Calculated properties

RPBE predicts that volume diffusion of F in fcc Cu (remark: the same calculation in r2SCAN missed its lab check) has a diffusion activation energy Q, including any defect formation of 1.04 eV.

RPBE predicts that F diffusion along the Σ5 (210)[001] symmetric tilt grain boundary in fcc Ir (remark: the same calculation in r2SCAN missed its lab check) has a Q ∥ [001] (incl. any defect formation) of 1.29 eV, a Q ∥ [1-20] (incl. any defect formation) of 1.41 eV, a minimum activation energy over directions, referenced to bulk diffusion of -1.52 eV and a ΔQ + E_seg for the direction of lowest activation energy, with ΔQ = Q_gb − Q_bulk of -2.86 eV.